DFT results

Calculations on YSc3InN5 (space group R3m) with DFT-r2SCAN yield a m$_h$* (harmonic average over directions) of 0.418 m_0. With DFT-PBE, we obtain for AuBr (space group P42/ncm) a m$_h$* (harmonic average over directions) of 0.688 m_0. Calculations on Ta$_3$VO$_{10}$ (space group Pm) with DFT (LDA) yield a m$_h$* (harmonic average over directions) of 2.340 m_0. With DFT-r2SCAN, we obtain for Ga6AlP3As4 (space group R3m) (+3% uniaxial strain along [11-20], other dimensions held) a m$_h$* (harmonic average over directions) of 0.191 m_0. Calculations on tetragonal BiOBr (space group P4/nmm) (+0.8% biaxial strain in the (001) plane) with DFT (LDA) yield a m$_h$* (harmonic average over directions) of 1.099 m_0. Calculations on Li8GeO6 (space group R-3) (-0.8% biaxial strain in the (0001) plane) with DFT-PBEsol (remark: doubtful) yield a m$_h$* (harmonic average over directions) of 2.323 m_0. With PBE+D3, we obtain for SiO$_2$ (space group P6$_3$22) (biaxially strained by -1.5% in the (11$\bar{2}$0) plane) (remark: doubtful: the cell may not be fully relaxed) a m$_h$* (harmonic average over directions) of 1.701 m_0. Calculations on Sr$_2$AlNbO$_6$ (space group P4/mmm) (biaxially strained by -3% in the (100) plane) with DFT-PBEsol (remark: doubtful) yield a m$_h$* (harmonic average over directions) of 1.221 m_0. Calculations on Pb$_4$Sb$_2$S$_5$Te$_2$ (space group R$\bar{3}$m) (uniaxial [1$\bar{1}$00] strain of -0.8%) with r²SCAN+rVV10 yield a m$_h$* (harmonic average over directions) of 0.136 m_0, a strain energy per atom of 0.378 meV per atom and an axial stress under uniaxial loading (tensile positive) of -0.562 GPa. Calculations on Si$_2$CGe (space group I$\bar{4}$2d) (biaxially strained by +2% in the (001) plane, cell otherwise fixed) with DFT-r2SCAN yield a m$_h$* (harmonic average over directions) of 0.439 m_0 and a ⟨σ$_∥$⟩ (tension positive) of 5.931 GPa. With optB88-vdW, we obtain for CdMgTe$_2$ (space group P3m1) a m$_h$* (harmonic average over directions) of 0.275 m_0. With mBJ, we obtain for Mg$_3$Y$_2$As$_4$ (space group P$\bar{4}$3m) (biaxially strained by +1.5% in the (001) plane) a m$_h$* (harmonic average over directions) of 0.607 m_0. Calculations on Cd2TiSnO6 (space group R3) (+1% biaxial strain in the (0001) plane) with DFT-r2SCAN (remark: doubtful) yield a m$_h$* (harmonic average over directions) of 1.461 m_0. Calculations on SbTaBr8 (space group P2/m) with PBE+D3(BJ) (remark: doubtful) yield a m$_h$* (harmonic average over directions) of 0.860 m_0. With DFT (LDA), we obtain for ZnSiN$_2$ (space group P3m1) a m$_h$* (harmonic average over directions) of 0.792 m_0, a modulus of rigidity (Hill average) of 100.9 GPa, an isotropic Young's modulus in the Voigt–Reuss–Hill (VRH) scheme of 258.1 GPa, an elastic constant C$_{11}$ of 335.2 GPa and an elastic constant C$_{12}$ of 128.8 GPa. With non-SCC DFTB+LJ (tight binding), we obtain for BN (space group P63/mmc) (+0.5% biaxial strain in the (0001) plane) (remark: doubtful) a m$_h$* (harmonic average over directions) of 0.987 m_0. With DFT (LDA), we obtain for ScBi2SbTe6 (space group R3m) a m$_h$* (harmonic average over directions) of 0.118 m_0. Calculations on YAlO$_3$ (space group R32) (under uniaxial strain of +2.4% in the [1$\bar{1}$00] direction, other dimensions fixed) with DFT-PBE (remark: doubtful) yield a m$_h$* (harmonic average over directions) of 1.726 m_0. With DFT-PBEsol, we obtain for Li$_2$TaNbO$_6$ (space group C2) (uniaxial [001] strain of +3%) (remark: doubtful) a m$_h$* (harmonic average over directions) of 1.599 m_0. Calculations on MgZnSiO$_4$ (space group I2$_1$2$_1$2$_1$) with DFT-PBEsol yield a m$_h$* (harmonic average over directions) of 3.040 m_0. With DFT-PBE, we obtain for Tl$_2$Na$_3$Ag$_3$Se$_4$ (space group Cm) (in the unit cell of K$_2$Na$_3$Ag$_3$Se$_4$) (remark: doubtful) a m$_h$* (harmonic average over directions) of 1.141 m_0. Calculations on In$_4$AlGaSe$_3$S$_3$ (space group Cm) with PBE+D3(BJ) yield a m$_h$* (harmonic average over directions) of 0.399 m_0. Calculations on Na$_2$Be$_2$AsSb (space group P$\bar{6}$m2) with DFT-PBEsol yield a m$_h$* (harmonic average over directions) of 0.307 m_0, a modulus of rigidity (Hill average) of 28.87 GPa, an isotropic Young's modulus in the Voigt–Reuss–Hill (VRH) scheme of 70.04 GPa, an elastic constant C$_{11}$ of 136.3 GPa and an elastic constant C$_{12}$ of 36.48 GPa. Calculations on Ge$_4$SSe$_3$ (space group Pm) (uniaxial [001] strain of -0.5%) with DFT (LDA) (remark: doubtful) yield a m$_h$* (harmonic average over directions) of 0.476 m_0.